Calculated properties

Within r²SCAN, an In atom (bonded to 5 O; 2.63 Å from the defect) at an O vacancy with one H 3.6 Å away (charge -1; as H on metal; the missing O was bonded to 3 In and 1 Ga; the metals nearest to the vacant site are Ga at 1.3 Å, In at 1.7 Å, In at 2.6 Å, In at 2.6 Å and In at 3.7 Å) in non-crystalline In-Ga oxide of metal composition In:Ga = 3:1 (remark: such values missed their lab check, which had only other elements; a learned potential made the glass; metals trap two of the electrons, and in HSE06 such forms are almost never as stable as charge +1) is found to have an indium-115 quadrupolar coupling C_Q of -193 MHz and a η (EFG) of 0.69.
An In atom (with a share of the trapped electrons; neighbours O at 2.08, 2.09, 2.15 and 2.22 Å; nearest metal In at 3.08 Å; 2.03 Å from the defect) at an O vacancy (charge 0; the missing O was bonded to 4 In; nearest metals In at 1.8 Å, In at 2.0 Å, In at 2.4 Å, In at 2.7 Å and In at 3.6 Å) in amorphous phase of In-Ga-Zn-O with 4:1:1 cation stoichiometry was studied in HSE06 on r2SCAN geometries (remark: such values missed their lab check, which had only other elements; a learned potential made the glass; it may ionize in a larger cell), where its indium-115 quadrupolar coupling C_Q equals 311 MHz and its η (EFG) equals 0.35.
An In atom (bonded to 6 O at 2.13 to 2.42 Å) in amorphous In-Zn oxide (In:Zn = 1:2) (defect-free, quenched sample 7) was studied in r²SCAN (remark: such values missed their lab check, which had only other elements; a learned potential made the glass; the sign means little, as η is near 1), where its indium-115 quadrupolar coupling C_Q equals -176 MHz and its η (EFG) equals 0.91.
An In atom (bonded to 5 O and 1 H; to 6 O without the defect; 1.91 Å from the defect) at an O vacancy holding one H (charge -1; as H on metal; the missing O was bonded to 3 In; nearest metals In at 1.8 Å, In at 2.0 Å, In at 3.0 Å, In at 3.5 Å and Zn at 3.5 Å) in amorphous In-Zn oxide (In:Zn = 2:1) was studied in HSE06 on r2SCAN geometries (remark: such values missed their lab check, which had only other elements; a learned potential made the glass; it may ionize in a larger cell; metals trap two of the electrons, and in HSE06 such forms are almost never as stable as charge +1; includes a lasting rearrangement of the glass), where its indium-115 quadrupolar coupling C_Q equals -154 MHz.
An In atom (bonded to 6 O at 2.11 to 2.46 Å) in non-crystalline In-Ga oxide of metal composition In:Ga = 2:1 (undefected host, quenched structure no. 4) was studied in r²SCAN (remark: such values missed their lab check, which had only other elements; a learned potential made the glass), where its indium-115 quadrupolar coupling C_Q equals 258 MHz and its η (EFG) equals 0.27.
Within LAK on r2SCAN geometries, an In atom (bonded to 6 O; 3.06 Å from the defect) at interstitial H (charge -1; as H on metal; nearest metals In at 1.8 Å, In at 2.1 Å, In at 3.1 Å, Ga at 3.3 Å and Ga at 3.3 Å) in non-crystalline In-Ga oxide of metal composition In:Ga = 1:1 (remark: such values missed their lab check, which had only other elements; a learned potential made the glass; usually not the lowest form at this charge; includes a lasting rearrangement of the glass) is found to have an indium-115 quadrupolar coupling C_Q of -197 MHz.
Within r²SCAN, an In atom (bonded to 6 O at 2.11 to 2.29 Å) in non-crystalline In2O3 (undefected host, quenched structure no. 5) (remark: such values missed their lab check, which had only other elements; a learned potential made the glass) is found to have an indium-115 quadrupolar coupling C_Q of 138 MHz and a η (EFG) of 0.68.
An In atom (bonded to 5 O at 2.12 to 2.25 Å) in amorphous phase of In-Ga-Zn-O with 10:1:1 cation stoichiometry (undefected host, quenched structure no. 5) was studied in r²SCAN (remark: such values missed their lab check, which had only other elements; a learned potential made the glass), where its indium-115 quadrupolar coupling C_Q equals -139 MHz and its η (EFG) equals 0.61.
Within r²SCAN, an In atom (bonded to 5 O at 2.10 to 2.26 Å) in amorphous phase of In-Ga-Zn-O with 3:1:1 cation stoichiometry (undefected host, quenched structure no. 8) (remark: such values missed their lab check, which had only other elements; a learned potential made the glass) is found to have an indium-115 quadrupolar coupling C_Q of -165 MHz and a η (EFG) of 0.76.
Within LAK on r2SCAN geometries, an In atom (with a share of the trapped electrons; neighbours O at 2.14, 2.15, 2.20 and 2.34 Å; nearest metal Ga at 2.69 Å; 1.87 Å from the defect) at an O vacancy with one H 3.2 Å away (charge -1; as H on metal; the missing O was bonded to 1 In, 1 Ga and 2 Zn; the metals nearest to the vacant site are Ga at 1.5 Å, In at 1.9 Å, Zn at 2.2 Å, In at 3.0 Å and In at 3.6 Å) in amorphous In-Ga-Zn oxide (In:Ga:Zn = 2:1:2) (remark: such values missed their lab check, which had only other elements; a learned potential made the glass; metals trap two of the electrons, and in HSE06 such forms are almost never as stable as charge +1) is found to have an indium-115 quadrupolar coupling C_Q of -266 MHz and a η (EFG) of 0.65.
Within LAK on r2SCAN geometries, an In atom (bonded to 5 O; 2.65 Å from the defect) at interstitial H (charge +1; as a hydroxyl; nearest metals Ga at 2.4 Å, Ga at 2.5 Å, In at 2.7 Å, Ga at 2.9 Å and Ga at 3.0 Å) in amorphous phase of In-Ga-Zn-O with 2:3:1 cation stoichiometry (remark: such values missed their lab check, which had only other elements; a learned potential made the glass) is found to have an indium-115 quadrupolar coupling C_Q of 251 MHz.
Within LAK on r2SCAN geometries, an In atom (bonded to 5 O; 2.91 Å from the defect) at an O vacancy (charge +2; the missing O was bonded to 2 In and 1 Ga; nearest metals Ga at 2.2 Å, In at 2.5 Å, Ga at 2.5 Å, In at 2.9 Å and In at 3.5 Å) in non-crystalline In-Ga oxide of metal composition In:Ga = 1:2 (remark: such values missed their lab check, which had only other elements; a learned potential made the glass) is found to have an indium-115 quadrupolar coupling C_Q of 310 MHz.